Calculated properties

With r2SCAN meta-GGA, we obtain for Sc4Co2CuGa (space group R-3m) a compression modulus of 94 GPa.
Calculations on Zr3Fe2Ga4 (space group C2/m) with r2SCAN meta-GGA yield a compression modulus of 120 GPa.
Calculations on Sc<sub>2</sub>ZrGa<sub>6</sub> (space group P6/mmm) with r2SCAN meta-GGA yield a compression modulus of 98 GPa.
With r2SCAN meta-GGA, we obtain for MnCoP<sub>2</sub> (space group Pmc2<sub>1</sub>) a compression modulus of 164 GPa.